Simulation summary

Crystal, Symmetry, Functional, Remark, Theoretical direct band gap [eV]
Rb2Ag2SiTe4, Ccce, DFT-HSE06, -, 1.88
RbNdSe2, R-3m, DFT-HSE06, 4f levels left out, 3.22